Computed values

Compound	Space group	System	Theory	Film thickness t between the outermost non-hydrogen atom centers [Å]	Minimum pair distance r_min (H atoms omitted) [Å]
zinc-blende SiGe	-	(110) facet, 7.8 Å film, hydrogen-capped	PBEsol	5.840	2.390
germanium	Ia-3	(110) facet, 7.4 Å film, hydrogen-capped	PBEsol	7.009	2.411